DFT results

DFT (r2SCAN) gives Cs₃NaZn₂H₈ (P-3m1) an avg. Bader charge (Cs) of 0.79 e, an avg. Bader charge (Na) of 0.85 e, an avg. Bader charge (Zn) of 0.63 e and an avg. Bader charge (H) of -0.56 e.
hybrid DFT (HSE06) predicts that BaHfS₃ (C2/m) has a calculated minimum direct band gap of 1.14 eV, a calculated band gap with SOC of 1.07 eV and a calculated lowest direct energy gap with spin–orbit effects of 1.07 eV.
DFT (r2SCAN) predicts that CaNiAl₄ (Cmcm) has a σ_abs/V for a small spherical nanoparticle in water at λ = 400–700 nm of 14 μm²/μm³ and a σ_abs/V for a small spherical nanoparticle in water at λ = 700–1350 nm of 4.6 μm²/μm³.
r2SCAN shifted to the HSE06 gap gives CsK₂TaO₄ (I-42m) a long-wavelength refractive index of 1.67, a high-frequency dielectric constant of 2.79, an optical constant n at 589 nm of 1.69, a birefringence Δn at long wavelengths of 0.005, a double refraction for 589 nm light of 0.005 and an Abbe value of 46.
r2SCAN+rVV10 predicts that C₂₀H₂₀N₂NiO₁₀ (P-1) has a conduction-band density-of-states effective mass of 4.6 m₀, a conduction band effective density of states Nc at 300 K of 2.5e+20 per cm³, a separation between the lowest conduction band and the next one of the same spin of 0.30 eV, a ΔE from CBM to opposite-spin CBM of 0.03 eV, a mh of 18 m₀ and a m*_DOS,h of 8.5 m₀.
DFT (r2SCAN) gives YbRh₂Ge₂ (I4/mmm) an interband part of Im ε(ω) at a photon energy of 3 eV of 10 and an interband part of Im ε(ω) at a photon energy of 5 eV of 6.0.
r2SCAN+rVV10 predicts that K2P3 (Fddd) has an avg. Bader charge (K) of 0.79 e and an avg. Bader charge (P) of -0.53 e.
r2SCAN+rVV10 predicts that C₁₀H₁₈O₂ (P2₁) has a ⟨V_Bader⟩(C) of 8.0 Å^3, a ⟨V_Bader⟩(H) of 6.4 Å^3 and a ⟨V_Bader⟩(O) of 16.6 Å^3.